tetragonal SrHfO3 in I4/mcm, tungsten-for-hafnium substitution (WHf), site fraction 1/6 by r2SCAN+D3(BJ)-ATM → M_tot per cell 2 Bohr magnetons, max. atomic spin moment m_s 0.993 Bohr magnetons
ordered Hf0.2Ti0.8Te2 in P-3m1, selenium-for-tellurium substitution (SeTe) (site 5 of 5), site fraction 1/30 by rVV10 → energy of substitution -0.6 eV
L12 TiIr3 in Pm-3m, (311) surface, 4.6 Å film by r2SCAN+SOC → work function φ 4.6 eV
Ag2Zn2TeO6 in C2/m by HSE06 → shortest interatomic distance d_min 1.897 Å
MnFe6Pt2Ni intermetallic in P4mm by TM → N(E) within ~0.4 eV of E_F 0.871 states/eV per atom, spin polarization P close to the Fermi level -24.74 %, max. atomic spin moment m_s 2.989 Bohr magnetons
K2NaNbO4 (potassium sodium niobium oxide) in I-4 by HSE06 (remark: doubtful) → orientationally averaged effective hole mass (harmonic average) 4.249 m₀
LaPS in Pnma, silicon-for-phosphorus substitution (SiP), x_Si = 6.25% by PBEsol → M_tot per cell 1 Bohr magnetons, max. atomic spin moment m_s 0.152 Bohr magnetons
Ca2Pt4CuGe3 (calcium platinum copper germanide) in P-4m2, neutral platinum vacancy (VPt) (site 3 of 3), periodic cell with 30 atoms by HSE06 → N(E) within ~0.4 eV of E_F 0.396 states/eV per atom
LaTaN2O in Pmc21, neutral oxygen self-interstitial (O_{i}), relative to the pure elements, supercell of 40 atoms by r2SCAN → formation energy -0.4 eV
Np2Pd2In intermetallic in P4/mbm, gallium-for-indium substitution (GaIn), site fraction 1/6 by r2SCAN (remark: not the ground state; doubtful: the cells may be in different spin or electronic states, so their differences needn't come from the stated change) → N(E) within ~0.4 eV of E_F 0.786 states/eV per atom, spin polarization P close to the Fermi level 30.94 %, M_tot per cell 47.22 Bohr magnetons
Mg6AuBi2 intermetallic in P-62m, (10-10) face, d_slab = 13.2 Å by r2SCAN+SOC (remark: doubtful: it includes the strain energy of another functional's geometry) → surface energy 0.5 J/m^2
InSbGeTe4, nickel-for-indium substitution (NiIn) in a sheet, site fraction 1/4 by r2SCAN (remark: doubtful) → work function φ 4.7 eV